DFT results

compound  system  method  remark  result
a-InGaZnO₄ with 6.9 OH/nm²  reaction O-GaEt2* + H2O → O-GaEt(OH)* + C2H6 (co-reactant's ligand exchange; following O-H* + GaEt3 → O-GaEt2* + C2H6; the grafted Ga is bonded to two O of the surface), surface cell area 1.16 nm²  r2SCAN+rVV10  this method missed its lab check on barriers; a lower path may exist; one patch of a glass that a learned potential made; other bonds change too  forward reaction barrier from the adsorbed state 1.25 eV
α-cristobalite SiO2(101) with 4.9 single silanols per nm²  etch step (*O)3Si(CF3) + HF(g) + H2O(g) → (*O)2SiF(CF3) + *OH + H2O(g) (HF breaking the Si-O back bond, with H2O as the proton's relay), 1.63 nm² cell  rev-vdW-DF2//r2SCAN+rVV10  r2SCAN+rVV10 missed its lab check on barriers; a lower path may exist; the saddle may be that of another motion  ΔE‡ relative to the adsorbed reactants 1.69 eV; TS energy relative to isolated reactants 0.37 eV
Mo(110) with 0.9×10¹⁴ Cl/cm² on its terrace  etch step *MoO2 + *Cl → MoO2Cl(g) (the Mo is an adatom, and takes Cl from the terrace), surface unit cell of 1.12 nm²  rev-vdW-DF2//r2SCAN+rVV10  not checked against measurements; no saddle was found; the open-shell product is less sure  activation barrier 6.05 eV
otherwise H-saturated Si(110)  reaction Cl* + H* → HCl(g) (recombinative desorption) at two top atoms that surface each other across a trough (Si-Cl and Si-H), surface cell area 1.25 nm²  HSE06-D3(BJ)//r2SCAN+rVV10  r2SCAN+rVV10 missed its lab check on barriers  activation barrier 2.96 eV; ΔE‡_rev (adsorbed products) 0.10 eV; maximum uphill energy along the full pathway through desorption, from any state to any later one 3.13 eV
Si₀.₅Ge₀.₅(100) 2×1 with a single H bonded to each dimer atom  etch step (*Si)SiF3 + HF(g) + H2O(g) → *SiH + H2O(g) + SiF4(g) (HF breaking the last Si-Si back bond, with H2O as the proton's relay; once the site has reacted with 2 HF), site with one Si initially bonded to three F (1.58, 1.59, 1.59 Å) and one Si (2.33 Å), cell area 1.22 nm²  ωB97M-V//r2SCAN+rVV10 with a CCSD(T) cluster correction  r2SCAN+rVV10 missed its lab check on barriers; one random arrangement of the alloy  intrinsic barrier from the adsorbed state 1.52 eV; transition state energy with respect to the separated reactants 0.82 eV; barrier for the reverse step, starting from the adsorbed products 2.90 eV
a-Si₃N₄ (NH₂ areal density = 4.3 nm⁻², NH areal density = 4.3 nm⁻²)  etch step (*N)2Si(OH)2 + H2O(g) → (*N)Si(OH)3 + *NH (H2O breaking the Si-N back bond; once the site has reacted with 1 H2O), site: Si, initial bonds: O 1.63 Å, O 1.66 Å, N 1.75 Å, N 1.79 Å, bond broken: 1.75 Å, cell area: 1.16 nm²  HSE06-D3(BJ)//r2SCAN+rVV10  r2SCAN+rVV10 missed its lab check on barriers; its edge-sharing tetrahedra may be unusually reactive; one patch of a glass that a learned potential made; one site of one small amorphous model; the surface is metastable, as it has a lower form  ΔE‡ relative to the adsorbed reactants 1.87 eV; TS energy relative to isolated reactants 1.30 eV; reverse activation energy 1.20 eV
fluorinated α-Al₂O₃(0001) with 15.3 F/nm²  ligand transfer F* + BCl3 → Cl* + BFCl2, which hands Cl to a top Al atom (originally bonded to 3 O and 3 F), surface unit cell of 1.37 nm²  r2SCAN+rVV10  this method missed its lab check on barriers; a surface atom is also pulled from its site  intrinsic barrier from the adsorbed state 2.72 eV; transition state energy with respect to the separated reactants 2.42 eV; barrier for the reverse step, starting from the adsorbed products 0.63 eV; effective activation energy Ea,eff (largest uphill climb from any state to a later one, desorption included) 2.72 eV
glassy AlF₃  ligand transfer F* + SiCl4 → Cl* + SiFCl3, which hands Cl to a top Al atom (originally bonded to 5 F), surface unit cell of 1.39 nm²  r2SCAN+rVV10  this method missed its lab check on barriers; a higher saddle may lie on the way; one site of one small amorphous model; the barrier may be largely the molecule's release from another site  intrinsic barrier from the adsorbed state 1.10 eV; transition state energy with respect to the separated reactants 0.36 eV; barrier for the reverse step, starting from the adsorbed products 1.03 eV; effective activation energy Ea,eff (largest uphill climb from any state to a later one, desorption included) 1.10 eV